- trigonal CoAg₃Al₆ (P3m1), Ge(Al) center (next to 1 Co), 1-in-18 replacement: PET-OMat-S (machine-learned potential) substitutional energy 0.69 eV